{"compound": "diamond cubic silicon", "space_group": "Fd-3m, no. 227", "system": "boron–chromium complex (B_Si–Cr_i), charge 0, spin 5/2, about C3v symmetry, nucleus: Cr with 1 B at 2.25 Å and 9 Si at 2.47 to 2.79 Å, part of the defect and with the most spin", "method": "PBEsol on HSE06 geometries", "remark": "not checked against measurements", "eQV_zz/h at the ⁵³Cr nucleus [MHz]": 5.22}
{"compound": "cubic indium oxide", "system": "substitutional chromium impurity at the indium site, charge +1, spin 1, on the In site with 6 O at a mean 2.19 Å, about C2 symmetry, nucleus: Cr with 6 O at 1.90 to 2.12 Å, part of the defect and with the most spin", "method": "PBEsol on HSE06 geometries", "remark": "not checked against measurements", "eQV_zz/h at the ⁵³Cr nucleus [MHz]": 21.9}
{"compound": "4H-SiC", "space_group": "P63mc", "system": "Cr on Si's site, 4H polytype, charge 0, spin 1, on the quasi-cubic site of Si, about C3v symmetry, nucleus: Cr with 4 C at 1.94 to 1.97 Å, part of the defect and with the most spin", "method": "DD-PBE0 on HSE06 geometries", "remark": "not checked against measurements", "eQV_zz/h at the ⁵³Cr nucleus [MHz]": -2.98}
{"compound": "InGaZnO4", "space_group": "P2/m", "system": "Cr on Ga's site, Ga and Zn ordered in rows, charge 0, spin 3/2, about Cs symmetry, nucleus: Cr with 5 O at 1.90 to 2.04 Å, part of the defect and with the most spin", "method": "DD-PBE0 on HSE06 geometries", "remark": "not checked against measurements", "eQV_zz/h at the ⁵³Cr nucleus [MHz]": -17.8}
{"compound": "β-silicon nitride", "space_group": "P63/m, no. 176", "system": "substitutional chromium impurity at the silicon site, charge -1, spin 3/2, about Cs symmetry, nucleus: Cr with 4 N at 1.89 to 1.91 Å, part of the defect and with the most spin", "method": "DD-PBE0 on HSE06 geometries", "remark": "not checked against measurements; the sign means little, as η is near 1", "eQV_zz/h at the ⁵³Cr nucleus [MHz]": 32.4}
{"compound": "alpha-gallium nitride", "system": "substitutional chromium impurity at the gallium site, charge 0, spin 3/2, about C1 symmetry, nucleus: Cr with 4 N at 1.95 to 1.99 Å, part of the defect and with the most spin", "method": "DD-PBE0 on HSE06 geometries", "remark": "not checked against measurements", "eQV_zz/h at the ⁵³Cr nucleus [MHz]": -28.3}
{"compound": "m-hafnium oxide", "system": "substitutional chromium impurity at the hafnium site, charge 0, spin 1, about C1 symmetry, nucleus: Cr with 6 O at 1.80 to 2.28 Å, part of the defect and with the most spin", "method": "PBEsol on HSE06 geometries", "remark": "not checked against measurements", "eQV_zz/h at the ⁵³Cr nucleus [MHz]": 19.7}
{"compound": "alpha-alumina", "space_group": "R-3c, no. 167", "system": "substitutional chromium impurity at the aluminum site, charge 0, spin 3/2, about C3 symmetry, nucleus: Cr with 6 O at 1.94 to 1.99 Å, part of the defect and with the most spin", "method": "PBEsol on HSE06 geometries", "remark": "not checked against measurements", "eQV_zz/h at the ⁵³Cr nucleus [MHz]": -0.80}